Computed values

Si9Ge3N16 (space group P1), -1% (100) biaxial strain
functional: DFT-r2SCAN
energy relative to the unstrained cell: 3.241 meV/atom
mean in-plane stress, positive in tension: -4.798 GPa

rocksalt silver chloride (space group Fm-3m)
functional: HSE06@PBE
calculated band gap: 2.3 eV
lab value: band gap 3.2 eV (298 K)

Au3CuSi4 (space group P2/m)
functional: DFT-PBEsol
energy of formation: 0.1 eV per atom

PbMg2SeTe2 (space group Cm)
functional: DFT-PBEsol
lowest optical phonon at the zone centre (negative if imaginary): 15.84 cm⁻¹
mean electronic relative permittivity: 7.380
long-wavelength refractive index (mean over directions): 2.717

RhCuAl6 (space group P-6m2), at 2.5 GPa
functional: DFT-PBEsol
calculated band gap: 0.0 eV

InGaCdO4 (space group R3m)
functional: DFT-PBEsol
lowest optical phonon at the zone centre (negative if imaginary): 64.53 cm⁻¹

Sr3Co8Tl2Sn (space group Pnnm)
functional: DFT-PBE
energy of formation: 0.1 eV per atom

GeSiO4 (space group P21), [001], [010] shear strain component = +0.75%
functional: HSE06@PBE
calculated band gap: 5.9 eV

SnSi3C6 (space group R3m)
functional: DFT (LDA)
density of states within about 0.2 eV of the Fermi level: 0.208 states/eV per atom

NiAs-type magnesium selenide
functional: DFT-PBEsol
energy relative to the rocksalt structure: 8.60 meV/atom

La4Y2O9 (space group C2/m)
functional: LDA (VWN)
hole mass (harmonic mean over directions): 1.741 m_e

LiSrZrNbO6 (space group F-43m)
functional: optB88-vdW
lowest optical phonon at the zone centre (negative if imaginary): -215.9 cm⁻¹